Calculated properties

With DFT-PBEsol, we obtain for the band of the bend of OH bonded to Si (the higher in wavenumber of 2 such; one mode per cell) at the reacting site before the step O-Ru(C5H5)* + H2O → O-Ru(OH)* + CpH (earlier: RuCp2 binds at O-H and loses Cp as CpH) on hydroxylated α-cristobalite SiO₂(101) (single silanols, 4.9 OH/nm²) (A_cell = 1.6 nm²) (remark: not checked against measurements) an IR band intensity per simulation cell (electric field along the surface normal) of 2.5 km/mol.